Computed values

When polar orthorhombic (Pca21) ZrO2 ((001)-oriented film, ε = -1% (biaxial), monodomain, x1 along the long cell axis, x3 along P referenced to fluorite) is calculated with DFT (r2SCAN) (remark: not checked against measurements), the effective d33 of a film clamped by its substrate, along the film normal is -2.87 pm/V.

We ran CCSD(T)//ωB97X-D3(BJ) on the reaction CoF(g) → Co(g) + F(g) (remark: not checked against measurements; a ground state's spin is unsure) and found that its BDE at 0 K is 4.82 eV.

We ran transition-state theory on rev-vdW-DF2//r2SCAN+rVV10 on the reaction [C11H19O2]* + HfCl4 → Cl* + [C11H19O2]HfCl3* at a full inhibitor layer of 2,2,6,6-tetramethyl-3,5-heptanedione (enol) (bound by Hthd + OH* → C11H19O2* + H2O; 1.7 per nm²) on amorphous HfO2 with 6.7 OH per 100 Å² of surface (1.19 nm² supercell, gas pressure 10 Pa) (remark: not checked against measurements; an unconfirmed saddle; in the adsorbed product the ligand only bridges to the surface; one patch of a glass that a learned potential made; the product can fall back, so it assumes a further step that takes 1 s; with estimated vibrations) and found that its log10 of the site-normalized net reaction rate in s⁻¹ at 150 °C, with competing channels neglected is -6.8, its log10 of the site-normalized net reaction rate in s⁻¹ at 250 °C, with competing channels neglected is -8.1 and its log10 of the site-normalized net reaction rate in s⁻¹ at 350 °C, with competing channels neglected is -8.9.

We ran HSE06 ΔSCF on r2SCAN geometries on an O atom (neighbours Ga at 1.82 Å (which has 4 O), Zn at 1.98 Å (5 O), Zn at 2.03 Å (4 O), In at 2.24 Å (6 O); 2.3 Å from the defect) at an O vacancy (charge +2; the missing O was bonded to 2 Ga and 2 Zn; nearest metals Ga at 2.1 Å, Zn at 2.2 Å, Zn at 2.3 Å, Ga at 2.3 Å and In at 3.4 Å) in amorphous InGaZnO4 (cooled at 3 K/ps) (remark: not checked against measurements; a learned potential made the glass; without the cell's charged background, about 0.2 eV higher per unit of positive charge) and found that its O 1s chemical shift in binding energy, referenced to the average of all O sites in the defect-free film is 0.02 eV.